| formula | space group | theory | remark | result |
|---|---|---|---|---|
| LiAgAl2Te2Se2 | C2 | r2SCAN+rVV10 | doubtful | hole effective mass (harmonic mean over directions) 0.620 mₑ |
| Hf2N2Se | Immm | r²SCAN | doubtful: two programs disagree under PBEsol | hole effective mass (harmonic mean over directions) 0.391 mₑ |
| MgHfO3 | R-3 | r²SCAN | doubtful | hole effective mass (harmonic mean over directions) 2.152 mₑ |
| Mg2PbS3 | P-3m1 | WC | - | hole effective mass (harmonic mean over directions) 0.391 mₑ |
| Fr2Na3Cl5 | C2/m | HISS | doubtful | hole effective mass (harmonic mean over directions) 3.572 mₑ |
| Cs3RbAu2As2 | Pm | vdW-DF-cx | - | hole effective mass (harmonic mean over directions) 1.063 mₑ |
| Cs2KRbAu4Se4 | Imm2 | optB88-vdW | - | hole effective mass (harmonic mean over directions) 0.921 mₑ; energy of mixing ΔE_mix (reference states: CsRbAu2Se2 and CsKAu2Se2, both in space group Amm2) 0.149 meV per atom |
| Ca2AuO2Cl | R-3m | GGA-PBEsol | doubtful | hole effective mass (harmonic mean over directions) 6.927 mₑ |
| Ga2B2AsP3 | Pm | r2SCAN+SOC | - | hole effective mass (harmonic mean over directions) 0.327 mₑ |
| Al5P2SbAs2 | C2 | GGA-PBEsol | - | hole effective mass (harmonic mean over directions) 0.333 mₑ; G_VRH 39.22 GPa; Young's modulus E in the Hill approximation 99.81 GPa; ω_max(Γ) of the simulation cell 413.3 cm-1; energy of mixing ΔE_mix (reference states: Al5P2As3 and Al5P2Sb3, both in space group C2) 8.148 meV per atom; Voigt-Reuss-Hill Poisson ratio ν_VRH 0.272 |
| PtPbF6 | R-3 | r²SCAN | - | hole effective mass (harmonic mean over directions) 2.017 mₑ; G_VRH 8.03 GPa; Young's modulus E in the Hill approximation 21.21 GPa; C11 28.56 GPa; C12 11.00 GPa |
| Ga2Ge2O7 | C2/m | r2SCAN+D3(BJ) | - | hole effective mass (harmonic mean over directions) 1.844 mₑ |
| Li2SnMg2Te4 | C2/m | GGA-PBEsol | - | hole effective mass (harmonic mean over directions) 0.447 mₑ |
| Al4P3As | P-4m2 | TASK | - | hole effective mass (harmonic mean over directions) 0.365 mₑ |
| Mg3Be3Se4Te2 | P3m1 | r2SCAN+SOC | - | hole effective mass (harmonic mean over directions) 0.448 mₑ |
| Li2SrSnTe2Se2 | Fmm2 | r2SCAN-L | - | hole effective mass (harmonic mean over directions) 0.649 mₑ |
| Mg3HgSe4 | P-43m | LMBJ | - | hole effective mass (harmonic mean over directions) 0.553 mₑ |
| Zn2SnTe3Se | Cm | HSE | - | hole effective mass (harmonic mean over directions) 0.261 mₑ; energy of mixing ΔE_mix (reference states: Zn2SnSe4 and Zn2SnTe4, both in space group P-42m) 10.37 meV per atom |
| CsK2RbAu2P2 | Pm | r²SCAN | - | hole effective mass (harmonic mean over directions) 2.312 mₑ; ω_max(Γ) of the simulation cell 307.0 cm-1; energy of mixing ΔE_mix (reference states: Cs3RbAu2P2 and K3RbAu2P2, both in space group Pm) 13.53 meV per atom |
| RbNaIn2Br4 | P2/m | HSE | doubtful | hole effective mass (harmonic mean over directions) 1.415 mₑ |
| Rb2Ba2AsSb | P4mm | TASK | - | hole effective mass (harmonic mean over directions) 1.606 mₑ |
| BaAs | P-62m | AK13 | - | hole effective mass (harmonic mean over directions) 1.114 mₑ |
| B4PAsSb2 | R3m | DFT-LDA | - | hole effective mass (harmonic mean over directions) 0.242 mₑ |
| Cd2AlPN4 | Pmn21 | DFT-LDA | - | hole effective mass (harmonic mean over directions) 1.260 mₑ |